Simulation summary

We ran PBEsol ΔSCF on r2SCAN+rVV10 geometries on an F atom (in F5Mo; bonded to Mo; one of 3 alike) of reacted MoF6 (split into F5MoO (with O from the slab, on Zn) and F (on Zn)) on wurtzite ZnO(10-10) face after fluorination to 11.9 F atoms per nm² (surface coverage 0.75 nm⁻²) (remark: its lab check passed, but had no case like this; the surface is metastable, as it has a lower form; other products may be lower; less sure, as electrons probably drifted into a level that the hole pulls down) and found that its F 1s binding energy (referenced to the vacuum level of the adsorbate-free surface, calibrated to one measured line) is 691.80 eV.